DFT results

Formula & Symmetry & Functional & Result \\
\hline
CaZrNi2As2 & P63/mmc & r2SCAN & density 6.29 g/cm³; energy above competing phases -16 meV/atom; cohesive energy 4.77 eV/atom; states at Fermi level 0.36 per eV per atom \\
Al7 Bi1 Ga16 In8 O48 & C2 & r2SCANh & calculated band gap 2.6 eV \\